First-principles data

| formula | symmetry | system | functional | result | observed |
|---|---|---|---|---|---|
| NbRuCu2 | P4/mmm | - | GGA-PBEsol | density of states within about 0.2 eV of the Fermi level 0.734 states/eV per atom; mean Fermi velocity 3.373 10⁵ m/s; shear modulus (Hill average) 62.95 GPa; Young's modulus (Hill average) 172.0 GPa; elastic constant C11 288.9 GPa; elastic constant C12 211.7 GPa | - |
| Ag | Fm-3m, no. 225 | biaxial ε∥ = -1.5%, (111) plane | HSE | calculated band gap 0.00 eV | unstrained Ag (Fm-3m): band gap 0 eV (a metal, no gap) |
| RbMgInBr₆ | P312, no. 149 | - | B3PW91 | volume 37.1 Å³/atom | - |
| Ba2SeTe | R-3m | - | PET-OMAD-S (machine-learned potential) | elastic constant C44 28.68 GPa; Poisson's ratio (Hill average) 0.257; longitudinal speed of sound in a polycrystal 3.391 km/s; transverse speed of sound in a polycrystal 1.939 km/s; elastic Debye temperature 190.1 K | - |